Formula	Symmetry	Case	Method	Remark	top zone-centre optical mode [cm⁻¹]
TiPBr	P3m1	-1.5% biaxial strain in the (0001) plane, other dimensions held	PBE+D3(BJ)	without LO-TO splitting	400
trigonal ordered ZnSe0.5Te0.5	P3m1	(11-20)-plane biaxial strain: -1%	DFT (PBEsol)	without LO-TO splitting	220
Pb2SiGe3	P3m1	-	PET-MAD-S 1.6 (machine-learned potential)	without LO-TO splitting	313
PbTi2SnSe6	P4/mmm	-	MACE-MPA-0 (machine-learned potential)	without LO-TO splitting	221